- NiSi(100)/Si(111) interface with Y substituted for Ni, impurity sheet density 0.65×10¹⁴ cm⁻²: r2SCAN (remark: another sort of site lies lower; an idealized interface; this method failed its lab check) n-type SBH modulation by the interfacial dopant, relative to the undoped contact 0.01 eV